DFT results

reaction Rh(MeCp)(chd)* + O* → Rh(cyclo[C(CH2)CHCHCHCH])(chd)* + OH* on Rh(211), chd: 1,3-cyclohexadiene
functional: r2SCAN+rVV10//rev-vdW-DF2
remark: the same calculation in rev-vdW-DF2 missed its lab check; the slab's lower magnetic state isn't used
activation barrier with respect to the separately adsorbed reactants: 0.91 eV

MoH* + H* → Mo* + H2* on the silicon-terminated (112) surface of tetragonal MoSi2
functional: rev-vdW-DF2
remark: this method missed its lab check; probably too high; only an estimate, as no saddle converged
activation barrier with respect to the separately adsorbed reactants: 0.90 eV

reaction Ru(dmbd)(CO)3* + O* → Ru(CH3C(CH)C(CH2)CH3)(CO)3* + OH* on Ru(0001), dmbd: 2,3-dimethylbutadiene
functional: optB88-vdW//rev-vdW-DF2
remark: the same calculation in rev-vdW-DF2 missed its lab check; a ligand is bound by another atom than usual
activation barrier with respect to the separately adsorbed reactants: 1.98 eV

CCHCHCHCC + O → CCCHCHCC + OH reaction with all species adsorbed on Mo(111)
functional: r2SCAN+rVV10//rev-vdW-DF2
remark: the same calculation in rev-vdW-DF2 missed its lab check
activation barrier with respect to the separately adsorbed reactants: 1.41 eV

CH3CN + O → CH2CN + OH reaction with all species adsorbed on W(110)
functional: RPBE//rev-vdW-DF2
activation barrier with respect to the separately adsorbed reactants: 2.01 eV

the reaction Cu(dmap)2* + O* → Cu(CH3N(CH3)CH2C(CH3)O)(dmap)* + OH* on Cu(111), dmap: 1-dimethylamino-2-propoxide
functional: r2SCAN+rVV10//rev-vdW-DF2
remark: the same calculation in rev-vdW-DF2 missed its lab check
activation barrier with respect to the separately adsorbed reactants: 0.98 eV

elementary step Al(CH3)2* + TaF5* → Al(CH3)2F* + TaF4* on Al-terminated Al3Ta(110)
functional: optB88-vdW//rev-vdW-DF2
remark: the same calculation in rev-vdW-DF2 missed its lab check
activation barrier with respect to the separately adsorbed reactants: 0.06 eV

reaction of adsorbed cyclo[CCCH2CH2CH(O)CHCH2CH2] with adsorbed O to adsorbed cyclo[CCCH2CH2CCH(O)CH2CH2] and OH on Ir(211)
functional: rev-vdW-DF2
remark: this method missed its lab check; a lower path, on which other bonds change too, may exist; a much lower path may exist
activation barrier with respect to the separately adsorbed reactants: 2.37 eV

conversion of adsorbed Ti(NH)Br and adsorbed hydrogen into adsorbed Ti(NH) and adsorbed HBr on N/Ti-terminated TiN(100)
functional: optB88-vdW//rev-vdW-DF2
remark: the same calculation in rev-vdW-DF2 missed its lab check; freeing the products takes more than this barrier; only an estimate, as no saddle converged; a reactant or product has no intact minimum
activation barrier with respect to the separately adsorbed reactants: 2.79 eV

conversion of adsorbed H2O and adsorbed iodine into adsorbed HI and adsorbed OH on Al/Rh-terminated RhAl(110)
functional: rev-vdW-DF2
remark: this method missed its lab check
activation barrier with respect to the separately adsorbed reactants: 1.29 eV